Computed values

surface reaction SiClF$_2$* → SiF$_2$* + Cl* over ZrSi$_2$(021), Si-terminated, axes c < a < b by rev-vdW-DF2 => silicon-chlorine distance in the activated complex (bond being broken) 2.80 Å, rigid-slab imaginary frequency at the first-order saddle point, given as a positive number 36 cm-1, net Bader charge of the adsorbate at the transition state -0.72 e, ΔE$_{ZPE}$‡ for the forward reaction -0.03 eV